Computed values

Compound	Case	Theory	Remark	Result
free-standing (001) slab of monoclinic (P21/c) Hf0.5Zr0.5O2 with 6 cation layers	Hf and Zr in alternate planes, 2×1 cell, bare, doped with 1 La for Hf and 1 interstitial H per 53 Å² cell, dopants in the middle layers	PBEsol on r2SCAN+rVV10 geometries	not checked against measurements	doping reaction energy (reactants: H2O and hexagonal La2O3, by-product: monoclinic HfO2) 0.324 eV per La
free-standing (001) slab of monoclinic (P21/c) ZrO2 with 6 cation layers	2x1 cell, bare film, La-doped at 1 Zr sites with 1 interstitial H, cell area 54 Å², dopants in the central layers	one-shot HSE06 on r2SCAN+rVV10 orbitals and geometries	not checked against measurements	doping reaction energy (reactants: H2O and hexagonal La2O3, by-product: monoclinic ZrO2) 0.364 eV per La